Relaxed structures from a DFT study of Zr on Si's site near the interface of Hf0.5Zr0.5O2/SiO2 on Si(001)

They can include metastable forms and reference structures, such as a clean host or a free molecule. Learned potentials proposed many of the starting structures, and made any amorphous part.

A periodic cell (H4Hf17O130Si121Zr17), relaxed in r2SCAN:
289
Lattice="10.8885 0 0 0 10.8885 0 1.0861 -0.355 38.0228" pbc="T T T"
O 2.886 2.746 0.183
O 8.339 8.155 0.221
Si 4.047 3.892 0.323
Si 9.502 9.291 0.261
Si 2.022 7.088 0.366
Si 4.135 9.422 0.439
Si 1.622 1.75 0.452
Si 7.246 6.998 0.566
Si 7.518 1.91 0.726
Si 9.222 3.636 0.687
Si 0.273 8.186 1.565
Si 2.865 0.084 1.65
Si 8.519 0.058 1.723
Si 3.036 5.506 1.733
Si 5.678 2.877 1.771
Si 5.659 8.231 1.772
Si 0.143 2.793 1.897
Si 8.355 5.439 1.883
Si 4.29 1.419 3.031
Si 1.559 9.569 3.028
Si 1.591 4.198 3.106
Si 9.83 6.85 3.053
Si 7.068 9.614 3.067
Si 9.81 1.324 3.224
Si 6.953 4.181 3.247
Si 4.357 6.842 3.151
Si 5.662 0.062 4.416
Si 2.948 2.779 4.422
Si 2.935 8.226 4.417
Si 8.43 8.215 4.407
Si 0.282 -0.017 4.527
Si 8.376 2.741 4.479
Si 0.249 5.527 4.482
Si 5.656 5.535 4.593
Si 1.625 1.41 5.826
Si 7.008 1.397 5.819
Si 4.274 4.12 5.843
Si 9.76 4.128 5.811
Si 1.6 6.881 5.822
Si 7.081 6.892 5.85
Si 9.761 9.538 5.834
Si 4.312 9.579 5.793
Si 8.386 0.033 7.152
Si 2.974 0.052 7.19
Si 0.234 2.763 7.171
Si 5.661 2.764 7.172
Si 2.934 5.506 7.177
Si 8.412 5.486 7.194
Si 0.229 8.192 7.197
Si 5.683 8.236 7.181
Si 9.738 1.395 8.515
Si 1.583 4.148 8.529
Si 7.022 4.116 8.531
Si 4.319 6.843 8.53
Si 1.593 9.561 8.531
Si 7.05 9.586 8.544
Si 4.337 1.412 8.555
Si 9.766 6.839 8.569
Si 11.077 0.008 9.864
Si 5.713 0.059 9.905
Si 8.366 2.738 9.887
Si 2.976 2.814 9.869
Si 5.67 5.475 9.897
Si 11.115 5.472 9.919
Si 2.97 8.209 9.89
Si 8.388 8.207 9.91
Si 1.584 1.408 11.106
Si 9.703 4.111 11.23
Si 4.373 9.564 11.229
Si 7.045 1.389 11.323
Si 4.338 4.131 11.306
Si 1.602 6.848 11.251
Si 7.011 6.845 11.256
Si 9.725 9.564 11.301
Si 2.986 0.11 12.434
Si 11.079 2.679 12.463
Si 2.98 5.537 12.635
Si 8.357 5.486 12.608
Si 11.126 8.197 12.613
Si 8.345 -0.014 12.729
Si 5.694 2.754 12.694
Si 5.697 8.208 12.661
Si 1.547 4.061 13.742
Si 1.687 9.63 13.776
Si 4.298 1.329 13.965
Si 9.805 1.346 13.958
Si 9.75 6.836 13.967
Si 7.031 4.146 14.061
Si 4.27 6.94 14.072
Si 7.015 9.507 14.189
Si 2.638 2.53 15.091
Si 10.958 5.203 15.106
Si 0.573 0.2 15.197
Si 8.747 2.991 15.213
Si 3.292 8.785 15.249
Si 5.86 5.785 15.34
Si 5.106 10.417 15.281
Si 8.248 7.866 15.485
O 1.581 1.408 15.645
O 9.866 4.101 15.713
O 7.065 6.787 15.802
H 0.868 5.831 16.182
O 3.078 3.344 16.427
O 8.182 2.208 16.533
O 11.211 10.254 16.592
H 5.379 -0.037 16.681
O 5.106 5.425 16.741
O 2.491 8.638 16.706
O 8.921 8.124 16.968
Si 1.292 9.356 17.557
O 6.476 3.573 17.913
Si 7.857 2.734 18.028
Si 2.594 3.385 17.971
O 10.031 5.92 17.975
O 1.066 3.974 18.074
Si 5.304 4.663 18.142
Si 9.788 7.508 18.203
O 11.227 8.247 18.251
O 9.223 3.484 18.527
O 2.682 1.899 18.577
Si 10.504 4.506 18.638
O 3.821 4.218 18.66
O 1.99 10.252 18.708
O 7.441 1.514 18.975
O 5.924 5.595 19.313
Si 2.083 0.756 19.533
O 8.989 7.719 19.627
O 0.578 1.26 19.898
O 6.662 10.072 19.96
Si 7.536 0.539 20.246
O 10.746 4.776 20.207
O 9.132 0.24 20.409
Si 6.375 5.201 20.82
O 2.953 0.578 20.876
Si 10.386 1.012 21.048
O 7.829 4.561 21.075
Si 9.201 7.991 21.217
Hf 6.002 8.802 21.295
O 5.301 4.144 21.46
O 6.364 6.671 21.526
O 10.395 8.948 21.526
O 7.097 1.199 21.643
O 3.275 5.727 21.688
Zr 9.732 4.457 21.812
O 10.026 2.397 21.881
O 4.156 8.213 21.922
O 7.863 8.59 22.035
O 9.345 6.602 22.097
O 1.556 7.653 22.149
O 2.858 3.122 22.183
Si 3.906 4.336 22.224
O 11.021 0.264 22.343
Si 3.023 7.151 22.39
O 5.403 10.27 22.557
Hf 3.158 1.022 22.791
Zr 0.686 9.199 23.112
O 11.308 4.77 23.153
O 2.572 9.944 23.273
Zr 7.588 6.625 23.356
Hf 6.589 0.844 23.53
O 4.91 1.943 23.564
O 1.596 1.789 23.752
O 3.852 4.557 23.887
O 8.861 4.847 23.937
O 6.465 4.995 23.855
Hf 10.436 1.518 23.956
O 8.419 1.951 24.01
O 3.338 7.157 24.06
O 5.878 7.587 24.094
Zr 4.44 9.17 24.114
Hf 1.849 3.799 24.194
O 11.47 7.792 24.675
Zr 10.428 5.987 24.76
O 8.721 7.431 24.837
O 10.616 10.602 24.765
O 6.265 10.133 24.864
O 3.729 0.312 25.035
Hf 5.04 5.907 25.026
Zr 7.521 3.592 25.053
O 10.987 3.049 25.282
O 6.578 1.663 25.54
O 1.394 5.441 25.481
Zr 4.541 2.201 25.732
O 2.694 2.992 25.944
O 5.584 4.005 25.979
Hf 2.142 7.288 26.02
O 3.696 8.738 26.017
O 6.699 6.244 26.376
O 9.777 5.937 26.638
O 3.757 6.026 26.551
O 8.615 9.694 26.591
Hf 8.3 7.538 26.838
Hf 10.517 10.404 26.818
Zr 6.813 10.608 26.761
O 1.451 0.758 26.898
O 1.261 9.083 26.868
Zr 3.03 10.455 26.893
O 7.983 3.703 26.96
O 9.921 1.428 27.093
Hf 0.914 2.693 27.184
O 4.705 0.862 27.347
O 6.428 8.795 27.575
Zr 6.49 4.878 27.958
O 1.832 6.801 28.059
O 9.971 7.857 28.076
O 7.26 1.09 28.204
O 10.377 3.874 28.251
Hf 8.855 2.454 28.442
O 2.213 3.739 28.393
O 4.866 3.665 28.52
Zr 3.359 5.434 28.528
O 8.052 6.086 28.599
Hf 9.975 5.823 28.797
O 2.867 9.615 28.817
O 5.19 6.399 28.899
O 10.669 10.253 28.891
Zr 0.875 8.497 28.977
Zr 5.58 1.813 29.267
O 0.894 1.85 29.44
Hf 5.68 8.357 29.418
O 7.262 3.374 29.465
O 5.364 10.493 29.742
O 3.666 1.481 29.863
O 11.023 6.992 30.237
O 7.376 8.131 30.244
O 9.211 1.72 30.303
Hf 2.333 2.942 30.278
O 2.825 5.154 30.439
Hf 3.482 10.346 30.551
Zr 10.92 0.472 30.67
O 9.494 4.618 30.784
O 4.328 8.483 30.938
O 1.248 9.38 30.899
O 5.782 2.459 31.332
Zr 7.892 3.066 31.495
O 9.483 9.043 31.634
O 2.059 0.943 31.667
O 0.971 3.706 31.721
Si 7.989 8.376 31.703
Si 10.477 4.513 32.04
O 3.496 3.472 32.115
Hf 11.252 7.965 32.11
O 7.055 4.655 32.282
O 2.38 7.248 32.401
O 10.368 0.538 32.534
Zr 2.325 5.198 32.472
O 8.163 6.976 32.492
O 7.129 9.447 32.538
Si 4.816 2.697 32.634
O 7.733 1.557 32.74
O 11.118 5.875 32.666
O 3.265 9.933 32.773
O 5.538 6.736 32.947
Hf 4.083 8.078 33.023
Zr 8.595 -0.119 33.144
Si 2.793 0.564 33.091
O 4.266 1.246 33.105
Si 6.98 6.017 33.107
O 9.726 3.615 33.192
O 10.941 8.772 33.934
O 5.362 3.45 33.971
O 1.96 0.774 34.429
O 2.695 5.293 34.404
O 7.376 5.777 34.657
Si 9.987 3.378 34.838
O 3.528 7.715 34.898
O 8.116 -0.097 35.047
O 11.52 2.858 35.173
O 8.804 2.408 35.313
O 9.329 7.409 35.437
Si 10.782 8.139 35.415
O 3.448 2.616 35.48
Si 5.072 2.896 35.486
O 9.732 4.83 35.494
Si 2.574 6.526 35.462
O 6.142 1.661 35.621
Si 1.965 1.944 35.563
O 1.036 7.018 35.58
Si 8.601 5.992 35.68
Si 7.723 1.267 35.789
O 5.424 3.881 36.745
O 10.899 9.192 36.677
O 1.886 1.257 37.033
O 2.878 5.973 36.96
O 7.941 5.945 37.16
O 7.993 1.021 37.342
H 5.871 9.643 37.255
H 10.769 3.665 37.362
O 4.135 7.936 37.979

A periodic cell (H4Hf17O130Si121Zr17), relaxed in r2SCAN:
289
Lattice="10.8885 0 0 0 10.8885 0 1.0861 -0.355 38.0228" pbc="T T T"
O 2.703 2.848 0.173
O 8.186 8.161 0.201
Si 9.322 9.323 0.245
Si 1.485 1.789 0.434
Si 3.82 4.035 0.393
Si 1.863 7.146 0.399
Si 4.001 9.452 0.421
Si 7.351 1.853 0.491
Si 7.087 7.009 0.533
Si 9.058 3.629 0.578
Si 2.735 0.125 1.618
Si 5.542 2.885 1.61
Si 0.11 8.241 1.55
Si 8.338 0.095 1.675
Si 10.858 2.818 1.846
Si 8.216 5.432 1.81
Si 2.834 5.584 1.821
Si 5.514 8.249 1.754
Si 4.173 1.465 2.963
Si 9.68 6.859 3.004
Si 1.425 9.609 2.998
Si 6.92 9.638 3.038
Si 1.401 4.213 3.106
Si 6.816 4.154 3.15
Si 9.65 1.348 3.175
Si 4.225 6.888 3.166
Si 5.525 0.103 4.374
Si 2.818 2.805 4.374
Si 8.237 2.763 4.437
Si 8.296 8.234 4.364
Si 2.801 8.275 4.405
Si 0.142 0.019 4.482
Si 5.543 5.524 4.532
Si 10.976 5.559 4.47
Si 1.501 1.434 5.782
Si 6.882 1.42 5.783
Si 4.151 4.139 5.8
Si 9.615 4.149 5.784
Si 1.47 6.908 5.789
Si 6.957 6.897 5.8
Si 4.185 9.621 5.766
Si 9.638 9.557 5.79
Si 8.271 0.056 7.109
Si 5.54 2.788 7.136
Si 11.006 2.793 7.128
Si 2.821 5.536 7.133
Si 5.566 8.256 7.131
Si 2.851 0.086 7.161
Si 8.289 5.512 7.169
Si 10.999 8.222 7.164
Si 4.227 1.434 8.524
Si 9.63 1.418 8.472
Si 6.904 4.138 8.499
Si 1.477 4.174 8.485
Si 4.21 6.868 8.49
Si 9.658 6.863 8.535
Si 1.483 9.585 8.499
Si 6.945 9.6 8.498
Si 10.972 0.036 9.826
Si 2.875 2.845 9.829
Si 8.264 2.765 9.847
Si 5.617 0.076 9.864
Si 5.567 5.506 9.864
Si 11.021 5.502 9.88
Si 2.872 8.237 9.856
Si 8.287 8.233 9.875
Si 1.49 1.434 11.059
Si 9.61 4.14 11.186
Si 1.513 6.874 11.217
Si 6.923 6.867 11.224
Si 4.292 9.577 11.198
Si 6.955 1.407 11.283
Si 4.243 4.156 11.268
Si 9.628 9.589 11.265
Si 2.909 0.143 12.377
Si 10.987 2.707 12.415
Si 8.284 5.52 12.577
Si 2.898 5.564 12.6
Si 5.626 8.223 12.645
Si 11.039 8.23 12.575
Si 8.259 0.011 12.7
Si 5.612 2.78 12.651
Si 1.458 4.086 13.688
Si 1.624 9.658 13.715
Si 4.219 1.353 13.917
Si 9.734 1.369 13.917
Si 9.678 6.872 13.947
Si 6.972 4.157 14.017
Si 4.214 6.929 14.053
Si 6.95 9.528 14.176
Si 2.567 2.57 15.034
Si 0.52 0.232 15.139
Si 10.887 5.229 15.068
Si 8.685 3.008 15.185
Si 3.233 8.79 15.17
Si 5.026 10.441 15.235
Si 5.827 5.778 15.325
Si 8.198 7.894 15.5
O 1.514 1.448 15.607
O 9.791 4.133 15.676
O 7.008 6.815 15.767
H 0.797 5.852 16.146
O 3.031 3.44 16.331
O 8.138 2.225 16.51
O 11.147 10.255 16.514
H 5.273 -0.013 16.64
O 2.419 8.611 16.61
O 5.172 5.353 16.75
O 8.849 8.113 17.007
Si 1.244 9.356 17.462
Si 2.586 3.433 17.886
Si 7.883 2.69 18.039
O 6.452 3.456 18.023
O 1.064 4.018 18.03
O 10.007 5.936 18.004
Si 5.331 4.614 18.166
Si 9.769 7.524 18.225
O 11.204 8.265 18.201
O 2.676 1.909 18.389
O 9.236 3.489 18.486
O 3.816 4.213 18.629
Si 10.505 4.515 18.627
O 1.976 10.265 18.573
O 7.627 1.422 18.976
O 5.967 5.553 19.325
Si 2.099 0.777 19.361
O 9.085 7.765 19.703
O 0.606 1.3 19.776
O 6.796 10.027 20.006
O 10.771 4.736 20.198
Si 7.65 0.497 20.291
O 9.244 0.202 20.559
O 3.028 0.593 20.662
Si 6.437 5.143 20.828
Si 10.553 0.998 21.035
O 7.89 4.492 21.072
Si 9.272 7.977 21.309
Hf 6.072 8.731 21.304
O 5.343 4.092 21.447
O 7.132 1.209 21.64
O 6.435 6.59 21.567
O 3.313 5.727 21.707
O 4.204 8.174 21.705
O 10.401 8.975 21.746
Zr 9.788 4.433 21.826
O 10.161 2.355 21.907
O 2.878 3.137 22.102
O 9.437 6.548 22.116
O 7.916 8.496 22.108
O 11.438 0.317 22.227
Si 3.945 4.329 22.191
O 1.656 7.696 22.194
Si 3.137 7.183 22.378
Hf 3.077 1.04 22.574
O 5.578 10.118 22.627
O 11.376 4.753 23.15
Zr 0.851 9.235 23.171
Zr 7.647 6.57 23.39
O 2.803 10.02 23.379
Hf 6.629 0.791 23.515
O 4.793 1.67 23.554
O 1.728 1.816 23.816
Hf 10.553 1.577 23.931
O 3.939 4.509 23.859
O 6.527 4.908 23.883
O 8.514 1.918 24.018
O 8.938 4.813 23.96
O 3.467 7.202 24.05
Hf 1.943 3.82 24.207
O 5.968 7.532 24.157
Zr 4.576 9.217 24.324
Zr 10.529 5.997 24.735
O 10.759 10.631 24.658
O 8.843 7.385 24.823
O 11.58 7.861 24.764
O 6.502 10.066 24.886
Hf 5.112 5.846 25.044
Zr 7.603 3.536 25.081
O 11.067 3.043 25.28
O 4.075 0.071 25.5
O 6.61 1.64 25.481
O 1.489 5.462 25.455
Zr 4.569 2.119 25.786
O 2.765 3.03 25.944
O 5.649 3.941 26.061
Hf 2.251 7.276 26.098
O 3.844 8.599 26.198
O 6.821 6.165 26.358
O 8.887 9.637 26.48
O 3.817 5.929 26.561
O 9.911 5.87 26.631
Hf 10.801 10.403 26.705
Zr 7.137 10.49 26.742
Hf 8.446 7.462 26.821
O 1.665 0.712 26.882
O 10.063 1.384 27.032
O 8.066 3.604 27.003
O 1.458 9.058 27.032
Hf 1.078 2.638 27.181
Zr 3.258 10.313 27.274
O 4.683 1.276 27.595
O 6.84 8.675 27.6
Zr 6.595 4.821 27.943
O 10.037 7.76 28.131
O 7.342 0.99 28.23
O 1.99 6.858 28.152
O 10.478 3.775 28.285
Hf 8.989 2.325 28.428
O 2.32 3.785 28.38
Zr 3.451 5.449 28.576
O 8.135 6.005 28.623
O 4.667 9.802 28.715
O 5.009 3.776 28.773
Hf 10.066 5.715 28.814
O 10.599 10.249 28.753
O 5.307 6.375 28.851
Zr 11.677 8.428 29.114
O 1.177 1.795 29.268
Zr 5.704 1.857 29.318
Hf 5.808 8.208 29.333
O 2.264 10.007 29.393
O 7.409 3.281 29.542
O 3.841 1.548 30.065
O 9.56 1.617 30.219
O 11.147 6.778 30.233
Hf 2.462 2.982 30.267
Zr 11.144 0.405 30.355
O 7.388 8.101 30.432
O 2.947 5.104 30.485
Hf 3.813 10.381 30.595
O 5.824 0.142 30.752
O 9.602 4.597 30.803
O 4.538 8.47 30.973
O 11.253 9.303 31.062
Zr 7.961 3.408 31.521
O 2.052 0.828 31.718
O 5.948 2.598 31.716
O 1.061 3.602 31.681
Si 10.621 4.427 32.043
Si 7.797 8.196 31.978
O 3.458 3.396 32.228
O 7.061 5.037 32.206
O 2.335 7.29 32.331
O 9.094 7.325 32.286
Hf 11.031 7.744 32.264
O 8.225 1.695 32.436
O 8 9.733 32.361
Zr 6.861 0.402 32.567
Zr 2.491 5.222 32.552
Si 4.789 2.779 32.819
O 11.274 5.709 32.757
O 3.424 9.93 32.793
O 6.486 7.636 32.884
O 4.685 5.982 33.017
Hf 4.034 7.97 33.012
Si 2.84 0.53 33.114
O 4.35 1.24 33.212
O 9.715 3.624 33.152
Si 6.32 6.002 33.235
O 10.938 8.779 33.966
O 5.295 3.538 34.161
O 1.946 0.804 34.406
O 2.457 5.272 34.523
O 6.956 0.309 34.574
O 7.043 5.849 34.676
Si 9.772 3.355 34.806
O 3.385 7.693 34.891
O 8.516 2.411 35.164
O 11.281 2.772 35.174
O 9.437 4.811 35.421
O 9.158 7.411 35.364
Si 10.615 8.164 35.416
O 3.226 2.758 35.487
Si 2.394 6.547 35.517
Si 1.799 1.965 35.551
Si 8.361 6.028 35.618
Si 7.347 1.371 35.698
Si 4.809 3.138 35.686
O 11.75 7.049 35.684
O 5.896 2.01 36.115
O 10.675 9.242 36.66
O 5.04 4.244 36.854
O 1.766 1.254 37.008
O 2.709 6.012 37.018
O 7.997 0.811 37.072
O 7.751 5.995 37.12
H 5.738 9.655 37.229
H 10.666 3.724 37.294
O 3.991 7.97 37.982

A periodic cell (H4Hf17O130Si121Zr17), relaxed in HSE06:
289
Lattice="10.8885 0 0 0 10.8885 0 1.0861 -0.355 38.0228" pbc="T T T"
O 2.858 2.756 0.183
O 8.277 8.133 0.237
Si 4.007 3.908 0.326
Si 9.425 9.278 0.264
Si 1.605 1.748 0.441
Si 1.991 7.09 0.393
Si 7.168 6.989 0.543
Si 4.097 9.423 0.463
Si 9.176 3.618 0.702
Si 7.492 1.885 0.754
Si 0.222 8.185 1.557
Si 2.828 0.089 1.66
Si 8.481 0.036 1.756
Si 5.635 2.867 1.756
Si 3.002 5.506 1.756
Si 5.616 8.223 1.789
Si 0.114 2.78 1.887
Si 8.296 5.433 1.86
Si 4.254 1.419 3.034
Si 9.779 6.842 3.035
Si 1.514 9.565 3.024
Si 1.552 4.188 3.106
Si 7.025 9.599 3.085
Si 9.788 1.315 3.226
Si 6.914 4.168 3.234
Si 4.324 6.834 3.169
Si 5.622 0.06 4.417
Si 2.913 2.776 4.423
Si 2.895 8.224 4.414
Si 8.395 8.202 4.409
Si 0.254 -0.024 4.532
Si 8.345 2.735 4.466
Si 0.203 5.522 4.468
Si 5.628 5.521 4.595
Si 1.596 1.404 5.827
Si 6.977 1.394 5.81
Si 4.241 4.114 5.843
Si 9.724 4.122 5.801
Si 1.558 6.875 5.81
Si 7.051 6.881 5.85
Si 9.728 9.53 5.83
Si 4.274 9.575 5.79
Si 8.355 0.029 7.142
Si 2.945 0.049 7.188
Si 5.631 2.759 7.166
Si 11.09 2.76 7.161
Si 2.898 5.505 7.165
Si 8.384 5.478 7.19
Si 5.65 8.231 7.171
Si 11.085 8.186 7.191
Si 4.31 1.407 8.55
Si 9.708 1.391 8.502
Si 1.552 4.145 8.517
Si 6.993 4.11 8.523
Si 4.286 6.84 8.517
Si 1.564 9.556 8.522
Si 7.02 9.581 8.532
Si 9.738 6.834 8.562
Si 11.049 0.006 9.848
Si 5.688 0.055 9.895
Si 8.339 2.734 9.876
Si 2.948 2.813 9.856
Si 5.64 5.473 9.88
Si 11.091 5.47 9.909
Si 2.944 8.209 9.879
Si 8.36 8.204 9.897
Si 1.556 1.405 11.087
Si 9.678 4.109 11.216
Si 1.579 6.847 11.237
Si 6.982 6.841 11.238
Si 4.35 9.56 11.217
Si 7.021 1.386 11.31
Si 4.311 4.131 11.29
Si 9.699 9.562 11.283
Si 2.962 0.111 12.413
Si 11.055 2.676 12.446
Si 2.96 5.541 12.619
Si 8.332 5.486 12.587
Si 5.677 8.205 12.647
Si 11.102 8.198 12.592
Si 8.324 -0.017 12.712
Si 5.669 2.755 12.674
Si 1.527 4.062 13.718
Si 1.667 9.629 13.754
Si 4.275 1.331 13.941
Si 9.782 1.343 13.941
Si 9.725 6.837 13.942
Si 7.01 4.145 14.038
Si 4.255 6.938 14.06
Si 7 9.5 14.168
Si 2.62 2.536 15.071
Si 10.93 5.2 15.073
Si 0.559 0.204 15.173
Si 8.721 2.987 15.195
Si 3.28 8.792 15.222
Si 5.091 10.418 15.244
Si 5.851 5.786 15.326
Si 8.237 7.866 15.474
O 1.56 1.415 15.607
O 9.835 4.104 15.672
O 7.054 6.791 15.775
H 0.829 5.824 16.158
O 3.051 3.345 16.411
O 8.168 2.213 16.523
H 5.363 -0.041 16.645
O 11.211 10.269 16.573
O 5.121 5.416 16.733
O 2.493 8.665 16.686
O 8.913 8.116 16.958
Si 1.294 9.378 17.538
O 6.468 3.557 17.916
Si 7.858 2.736 18.021
Si 2.585 3.399 17.957
O 10.042 5.939 17.989
O 1.065 3.999 18.074
Si 5.31 4.659 18.136
Si 9.794 7.527 18.197
O 11.23 8.268 18.224
O 9.219 3.504 18.496
O 2.663 1.918 18.572
O 3.821 4.223 18.637
Si 10.501 4.518 18.638
O 1.986 10.272 18.693
O 7.469 1.523 18.986
O 5.936 5.584 19.308
Si 2.075 0.771 19.526
O 9.022 7.756 19.631
O 0.569 1.259 19.901
O 6.662 10.093 19.982
O 10.725 4.757 20.21
Si 7.536 0.557 20.266
O 9.129 0.254 20.448
Si 6.383 5.21 20.821
O 2.948 0.604 20.868
Si 10.392 1.024 21.064
O 7.83 4.567 21.094
Si 9.213 8.001 21.227
Hf 6.011 8.81 21.31
O 5.294 4.172 21.458
O 6.375 6.682 21.516
O 10.392 8.952 21.588
O 7.085 1.213 21.66
O 3.27 5.765 21.694
Zr 9.73 4.47 21.824
O 10.039 2.41 21.896
O 4.166 8.24 21.912
O 7.872 8.583 22.038
O 9.343 6.599 22.086
O 2.871 3.153 22.19
Si 3.904 4.374 22.22
O 1.573 7.697 22.167
O 11.039 0.28 22.351
Si 3.036 7.192 22.397
O 5.435 10.263 22.6
Hf 3.158 1.047 22.782
Zr 0.71 9.231 23.133
O 11.297 4.779 23.164
O 2.604 9.973 23.287
Zr 7.597 6.64 23.352
Hf 6.597 0.852 23.553
O 4.904 1.929 23.592
O 1.605 1.818 23.739
O 6.48 5.02 23.846
O 3.856 4.599 23.875
O 8.868 4.873 23.949
Hf 10.452 1.549 23.959
O 8.425 1.975 24.021
O 3.357 7.207 24.067
O 5.89 7.61 24.082
Zr 4.454 9.199 24.148
Hf 1.863 3.823 24.202
Zr 10.443 6.022 24.75
O 11.486 7.829 24.686
O 8.74 7.442 24.817
O 10.646 10.634 24.768
O 6.256 10.154 24.92
Zr 7.525 3.612 25.044
Hf 5.051 5.923 25.015
O 3.728 0.319 25.097
O 11.019 3.056 25.291
O 6.587 1.68 25.548
O 1.402 5.476 25.467
Zr 4.555 2.187 25.756
O 2.722 3.004 25.929
O 5.601 4.018 25.955
Hf 2.162 7.31 26.034
O 3.72 8.759 26.055
O 6.719 6.258 26.347
O 3.767 6.034 26.539
O 9.821 5.981 26.627
O 8.641 9.737 26.568
Hf 8.321 7.559 26.823
Hf 10.552 10.425 26.814
Zr 6.843 10.618 26.794
O 1.484 0.766 26.904
O 8.003 3.716 26.94
O 1.288 9.104 26.904
Zr 3.044 10.458 26.944
O 9.963 1.45 27.114
Hf 0.947 2.703 27.196
O 4.73 0.868 27.372
O 6.543 8.783 27.608
Zr 6.511 4.894 27.906
O 1.893 6.847 28.078
O 9.976 7.891 28.082
O 7.287 1.122 28.214
O 10.4 3.897 28.254
Hf 8.888 2.475 28.449
O 2.261 3.755 28.374
O 4.925 3.632 28.474
Zr 3.357 5.453 28.526
O 8.058 6.11 28.551
Hf 9.985 5.845 28.783
O 5.201 6.378 28.859
O 2.807 9.675 28.913
O 10.649 10.292 28.895
Zr 0.847 8.492 29.022
Zr 5.619 1.865 29.25
O 0.955 1.878 29.412
O 7.304 3.451 29.444
Hf 5.734 8.292 29.416
O 5.412 10.443 29.685
O 3.754 1.489 29.92
O 11.069 6.928 30.183
O 9.248 1.808 30.333
Hf 2.396 2.963 30.279
O 2.927 5.084 30.431
O 7.312 7.92 30.391
Zr 10.966 0.484 30.602
Hf 3.617 10.345 30.569
O 9.567 4.635 30.844
O 0.979 9.334 30.928
O 4.415 8.455 30.962
O 5.829 2.54 31.305
Zr 7.906 3.314 31.448
O 2.067 0.862 31.648
O 1.082 3.685 31.728
Si 7.656 8.305 31.912
Si 10.604 4.48 32.065
O 7.334 9.861 32.113
O 3.515 3.376 32.154
O 7.072 4.972 32.172
O 9.17 7.931 32.216
Hf 11.173 7.858 32.189
O 2.401 7.222 32.344
O 10.253 0.192 32.403
Si 4.858 2.627 32.618
Zr 2.534 5.188 32.55
O 11.237 5.818 32.694
O 7.724 1.924 32.795
O 3.274 9.862 32.777
O 6.515 7.564 32.879
O 4.322 1.147 33.028
O 4.716 5.952 33.044
Hf 4.071 7.967 33.03
Zr 8.46 0.202 33.124
Si 2.813 0.502 33.069
O 9.824 3.59 33.202
Si 6.355 5.928 33.222
O 5.411 3.375 33.965
O 11.108 8.678 34.01
O 1.973 0.809 34.382
O 2.45 5.234 34.507
O 7.134 5.797 34.646
Si 9.969 3.344 34.846
O 3.422 7.648 34.893
O 7.914 -0.138 34.991
O 11.507 2.861 35.22
O 8.879 2.231 35.257
O 9.26 7.345 35.343
Si 1.967 1.949 35.548
O 3.459 2.605 35.452
Si 5.072 2.895 35.505
O 9.491 4.749 35.478
Si 2.462 6.488 35.529
Si 10.723 8.086 35.45
Si 8.43 5.985 35.619
O 6.148 1.69 35.721
Si 7.707 1.209 35.824
O 11.833 6.979 35.815
O 5.38 3.91 36.748
O 10.751 9.189 36.677
O 1.905 1.241 37.007
O 2.889 5.95 37.003
O 7.818 6.002 37.121
O 8.056 0.947 37.349
H 5.837 9.636 37.279
H 10.69 3.631 37.361
O 4.09 7.948 38.011
